Simulation summary

Task: estimate the HSE06 on r2SCAN geometries result for an H atom (neighbours Ga at 1.98 Å (which has 3 O); nearest O at 2.51 and 2.60 Å; H at 0.843 Å) at an O vacancy holding two H (charge +1; as H2; the missing O was bonded to 3 Ga; nearest metals Ga at 1.8 Å, Ga at 2.2 Å, Ga at 2.3 Å, Ga at 3.3 Å and In at 3.4 Å) in amorphous In-Ga oxide (In:Ga = 1:1) (remark: a learned potential made the glass; it may ionize in a larger cell; this form is never the stable one in HSE06).
Answer: Ns↑ − Ns↓ in the atom's PAW sphere 0.014 electrons

Task: estimate the r²SCAN result for Be diffusing interstitially in CuAu-I ordered In0.5Ga0.5As (an ordered alloy, path: the lowest for long-range travel within one plane, charge +2) (remark: not checked against measurements).
Answer: migration energy barrier 0.96 eV

Q: What does r2SCAN ΔSCF on r2SCAN+rVV10 geometries give for a surface Co atom (bonded to 6 Si, and to C of the adsorbate; 0.1 Å below the adsorbate-free surface's top heavy atom) beside intact adsorbed CoCp(CO)2 on bare CoSi2(111), ending in a Si-Co-Si trilayer (coverage 0.91 per nm²) (remark: its lab check passed, but had no case like this; partly dissociated, with a bond stretched by over 18%)?
A: The ΔBE(Co 2p3/2) vs. the substrate peak is 0.31 eV, the initial-state contribution to the substrate-referenced cobalt 2p3/2 binding-energy shift is 0.48 eV and the final-state relaxation term in BE(Co 2p3/2) − BE(substrate Co 2p3/2) is -0.17 eV.

Task: estimate the one-shot HSE06 on r2SCAN+rVV10 orbitals and geometries result for a freestanding ZrO2 membrane with (110) faces and 6 cation layers, derived from the tetragonal P42/nmc polymorph (indexed on a 3.6 × 3.6 × 5.2 Å cell, with 1 × (3 O replaced by 2 N) on each face per 26 Å² cell) (remark: not checked against measurements; it may have no barrier to the lower form; only metastable).
Answer: surface energy per unit area (mean of both faces, relative to the crystal and free NH3 and H2O at 0 K) 4.58 J/m², ΔE vs. bulk m-phase (P21/c) and free NH3 and H2O at 0 K 1356.2 meV per cation, ΔE_rxn for the bare film reacting with NH3 to release H2O, per 3 O exchanged for 2 N (negative = exothermic) 4.610 eV and Δ(E_vac − E_VBM) relative to the bare film (bulk VBM, mean of the two faces) -0.68 eV

Task: estimate the r2SCAN+rVV10 result for Zr in place of Al at the 180° domain wall on (11-20) in wurtzite AlN (the armchair inversion boundary, charge +1, one defect per 107 Å² of wall).
Answer: shortest zirconium bond at the most stable domain-wall position 2.01 Å, Zr Bader charge at the energetically favoured wall site 2.32 e, d_min(Zr) in the preferred domain 2.04 Å and q_Bader(Zr) in the preferred domain 2.31 e

Q: What does RPBE on rescaled rev-vdW-DF2 geometries give for B in place of one Nb atom 3.3 Å below the Si-terminated NbSi2(10-12) surface (B relaxes off the site) (remark: the same calculation in rev-vdW-DF2 missed its lab check on pure metals; metastable, as the impurity lies lower away from the site; reference state: metastable, as the impurity lies lower away from the site)?
A: The E_seg (vs. equivalent site 4.1 Å deep, negative when this site is preferred) is -0.93 eV.

Q: What does B2GP-PLYP-D3(BJ)//ωB97X-D3(BJ) give for the gas-phase ion-pair formation e⁻ + Te(SiMe3)Cl → TeCl⁻ + SiMe3⁺ + e⁻ (remark: not checked against measurements)?
A: The thermochemical reaction threshold ΔE(0 K) is 6.79 eV.

Task: estimate the harmonic transition-state theory on r2SCAN+rVV10//rev-vdW-DF2 result for the reaction HF* + O* → OH* + F* on Rh(211) (remark: the same calculation in rev-vdW-DF2 missed its lab check on barriers; the slab's lower magnetic state isn't used).
Answer: log10 kb (s⁻¹ per site, unit coverages) at 300 °C 5.8

Q: What does HSE06 give for a C substitutional on O in corundum (Al2O3) (charge +1, spin 1/2, about C1 symmetry, nucleus: C with 1 O at 1.56 Å and 3 Al at 1.94 to 2.06 Å, part of the defect and with the most spin) (remark: this charge is never the stable one)?
A: The principal ¹³C hyperfine coupling constant of smallest magnitude is -10.8 MHz, the intermediate-magnitude principal value of the ¹³C hyperfine tensor is -13.1 MHz, the largest-magnitude principal value of the ¹³C hyperfine tensor is 198 MHz and the core contribution to A_iso(¹³C) is -78.5 MHz.

Q: What does HSE06 on r2SCAN geometries give for an O atom (neighbours Ga at 1.86 Å (which has 4 O), Ga at 2.10 Å (4 O), In at 2.16 Å (6 O), In at 2.23 Å (6 O); 2.35 Å from the defect) at interstitial H (charge -1; as H on metal; nearest metals Ga at 1.7 Å, Ga at 1.8 Å, Ga at 2.5 Å, In at 2.8 Å and Ga at 3.2 Å) in amorphous InGaZnO4 generated with a cooling rate of 270 K/ps (remark: such values missed their lab check; a learned potential made the glass; usually not the lowest form at this charge; includes a lasting rearrangement of the glass)?
A: The ¹⁷O C_Q is 1.84 MHz and the EFG tensor asymmetry is 0.70.

Q: What does r²SCAN give for a Si substitutional on B adjacent to H at an interstitial site in zinc-blende BN (charge 0) (remark: such values missed their lab check)?
A: The initial-state N 1s core-level binding-energy shift relative to the perfect crystal, averaged over 3 atoms 1.7 Å from the defect center is -0.21 eV, the initial-state N 1s core-level binding-energy shift relative to the perfect crystal, averaged over 3 atoms 2.3 Å from the defect center is -0.08 eV and the N 1s initial-state CLS (binding-energy scale, perfect-crystal reference) of one atom at a distance of 2.5 Å from the defect centre is 0.11 eV.

Task: estimate the rev-vdW-DF2 result for PF3 adsorbed on Mo/N-terminated β-Mo2N(001) (remark: this method missed its lab check; some starts fell apart, so it may be short-lived).
Answer: surface binding energy of the adsorbate, Eb (negative if bound) -1.49 eV and E_f [HF(g)/PH3(g)/H2(g) reference] -2.89 eV

Task: estimate the r2SCAN+rVV10 result for Br/Si(100)-(2×1) (atomic adsorption, each dimer precovered with one OH and one H, all OH on one side of the row) (coverage 0.85 per nm²) (remark: a self-trapped state could be lower; the gap nearly closes, so it's sensitive to the cell and method).
Answer: surface deformation energy 0.40 eV, interaction energy of the deformed adsorbate and surface -1.93 eV, non-local dispersion part of the adsorption energy -0.19 eV, change in zero-point vibrational energy on adsorption 0.02 eV and highest adsorbate harmonic frequency 108 1/cm

Q: What does PBE0-D3(BJ) give for gaseous MoCp2H2?
A: The shortest Mo-C distance, centre to ligand is 2.227 Å, the longest Mo–C distance from central atom to ligand is 2.317 Å, the Mo-L bond length (L bound through H) is 1.675 Å, the IAO atomic charge at the Mo centre is 0.64 e and the atoms-in-molecules (AIM) charge of the central Mo atom is 1.28 e.

Task: estimate the harmonic transition-state theory on optB88-vdW//rev-vdW-DF2 result for the elementary step CHCHCC* + * → CHCC* + CH* on Ru(10-15) (remark: the same calculation in rev-vdW-DF2 missed its lab check on barriers).
Answer: log10 of the forward rate coefficient in s⁻¹ at 200 °C 3.2, log10 of the forward rate coefficient in s⁻¹ at 300 °C 5.1, log10 of the forward rate coefficient in s⁻¹ at 400 °C 6.3 and log10 kb (s⁻¹ per site, unit coverages) at 300 °C 2.4

Task: estimate the B2GP-PLYP-D3(BJ)//ωB97X-D3(BJ) result for the gas-phase dissociative ionization e⁻ + RhCp(C2H4)2 → Rh(C2H4)2 + Cp⁺ + 2 e⁻ (remark: not checked against measurements).
Answer: thermochemical reaction threshold ΔE(0 K) 12.01 eV